formula, system, method, remark, "O-vacancy filling reaction energy vs. ½N₂ (q_empty = 0, q_filled = -1, EF at CBM, favorable below zero) [eV]", "O-vacancy filling reaction energy vs. ½N₂ (q_empty = +2, q_filled = -1, EF at CBM, favorable below zero) [eV]"
nitrogen substituting for oxygen in amorphous InGaZnO₄ with a low density of 5.53 g/cm³, "oxygen position formerly bound to one zinc (1.96 Å) and two indium atoms (2.05, 2.07 Å)", HSE06, "a learned potential made the glass; not checked against measurements, and a related check on crystals missed; one site in one model", 0.57, -0.39